Computed values

Within GFN1-xTB (tight binding), the Al_{Ge} defect (site 8 of 9) in ordered Ge0.5625Si0.4375 (Cm) (1/18 substitution) is found to have a calculated electronic gap between occupied and empty levels of 0.000 eV. A neutral C vacancy in Y2CSe (P63/mmc) (32-atom cell) was studied in HSE06 hybrid DFT, where its calculated electronic gap between occupied and empty levels equals 0.000 eV. Within r2SCANh, the Hg_{Al} defect in AlGa3N2P2 (Amm2) (1/4 substitution) is found to have a calculated electronic gap between occupied and empty levels of 0.000 eV. A neutral Al-on-Se antisite in CuAlSe2 (P42/m) (32-atom cell) was studied in HSE06 hybrid DFT, where its calculated electronic gap between occupied and empty levels equals 0.774 eV, its net μ_spin per cell equals 1 μB and its maximum local spin moment equals 0.080 μB. The Ir_{Si} defect in c-Si (1/54 substitution) was studied in r2SCAN meta-GGA (remark: doubtful: the moment doesn't fit the electron count, so bands are partly filled on this k-mesh), where its calculated electronic gap between occupied and empty levels equals 0.000 eV. Within HSE06 hybrid DFT, the P_{Al}⁰ defect in AlBa2SiP (P-1) (30-site supercell) is found to have a calculated electronic gap between occupied and empty levels of 0.170 eV. Within HSE06 hybrid DFT, Ru6Y4SiGe9 (P1) (long dopant–dopant distance) is found to have a calculated electronic gap between occupied and empty levels of 0.000 eV. The Ru_{Sn} defect in cubic perovskite SnBaO3 (1/8 substitution) was studied in vdW-DF-cx, where its calculated electronic gap between occupied and empty levels equals 0.000 eV. Within DFT (PBEsol), Sn substituting for Sb in Ga4GeSb2Te (I-42m) (1 in 10) is found to have a calculated electronic gap between occupied and empty levels of 0.000 eV. Within r2SCAN+D3(BJ)-ATM, a 2D sheet of tantalum telluride (TaTe2) is found to have a calculated electronic gap between occupied and empty levels of 0.000 eV. potassium cadmium zinc arsenide (KCd2Zn2As3) (R-3m) was studied in DFT (PBEsol), where its calculated electronic gap between occupied and empty levels equals 0.000 eV. The Zn_{In} defect in Ga2In4As5Sb (P2) (1/8 substitution) was studied in r2SCAN meta-GGA, where its calculated electronic gap between occupied and empty levels equals 0.000 eV. The V_{P}⁰ defect (site 1 of 3) in Al4B3P3As4 (R3m) (56-site supercell) was studied in DFT (PBEsol) (remark: doubtful: the moment doesn't fit the electron count, so bands are partly filled on this k-mesh), where its calculated electronic gap between occupied and empty levels equals 0.000 eV. The Sb_{Zn} defect (site 2 of 2) in zinc tantalum oxide (Zn3Ta2O8) (C2/c) (1/6 substitution) was studied in DSH, where its calculated electronic gap between occupied and empty levels equals 2.427 eV, its net μ_spin per cell equals 1 μB and its maximum local spin moment equals 0.159 μB. Ti substituting for Ga in chalcopyrite AgGaSe2 (I-42d) (1 in 8) was studied in HSE06 hybrid DFT, where its calculated electronic gap between occupied and empty levels equals 1.450 eV, its net μ_spin per cell equals 1 μB and its maximum local spin moment equals 0.876 μB. Within DFT-LDA, ordered Sn0.1875Ge0.8125 (Cm) is found to have a calculated electronic gap between occupied and empty levels of 0.000 eV.